{"formula": "shcherbinaite (V₂O₅)", "case": "(010) facet, slab thickness = 17.5 Å", "xc": "DFT-PBE", "remark": "doubtful: it includes the strain energy of another functional's geometry", "surface energy [J m⁻²]": 0.46}